First-principles data

When niobium replacing silicon at the carbon-core 90° Shockley partial basal dislocation in silicon carbide (space group P6$_3$mc, No. 186) (4H polytype, Burgers vector 1/3⟨1-100⟩, line along ⟨11-20⟩, glide plane (0001), core structure: glide set, with the single-period reconstruction, one defect per 12.3 Å of line) is calculated with HSE06 on r2SCAN geometries (remark: not checked against measurements), the equilibrium charge state q at the dislocation core for E$_F$ = E$_{VBM}$ + E$_g$/2 is 0.00 e, the stable q (bulk site, E$_F$ − E$_V$ = E$_g$/2) is 1 e, the Fermi level above the bulk VBM at which the defect at the core changes between charge states +1 and 0 is 1.55 eV, the Fermi level above the bulk VBM at which the defect at the core changes between charge states 0 and -1 is 1.61 eV, the charge transition level ε(+1/0) in the bulk, relative to the VBM is 2.09 eV and the charge transition level ε(0/-1) in the bulk, relative to the VBM is 2.82 eV.